Formula, System, Functional, Remark, Mean static k value at fixed strain, "out-of-plane static relative permittivity of the film, strain-clamped", Mean electronic dielectric constant, Clamped static relative permittivity along a (long axis), Static dielectric tensor component ε_22 at constant strain, "κ along the polar axis c (static, fixed strain)"
polar o-phase of Hf0.5Zr0.5O2 (Pca2₁), "film orientation (101), +2% biaxial strain, Hf16Zr16O64 simulation cell, one quasi-random structure", DFT (LDA), not checked against measurements, 25.0, 22.5, 5.33, 21.0, 28.6, 25.3